{"compound": "amorphous InGaZnO4 (cooled at 270 K/ps)", "system": "O atom (neighbours Ga at 1.92 Å (which has 4 O), In at 2.20 Å (4 O), In at 2.24 Å (5 O), In at 2.35 Å (6 O); 2.7 Å from the defect) at an O vacancy (charge +1; the missing O was bonded to 2 In and 2 Zn; nearest metals Zn at 1.9 Å, In at 2.2 Å, In at 2.3 Å, Zn at 2.5 Å and Zn at 3.2 Å)", "method": "HSE06 on r2SCAN geometries", "remark": "not checked against measurements; a learned potential made the glass; this form is never the stable one in HSE06", "Fermi contact coupling A_iso of ¹⁷O [MHz]": -96.0, "¹⁷O hyperfine principal value (smallest in magnitude) [MHz]": -87.0, "¹⁷O HFC tensor principal value of intermediate magnitude [MHz]": -88.0, "largest-magnitude principal value of the ¹⁷O hyperfine tensor [MHz]": -111}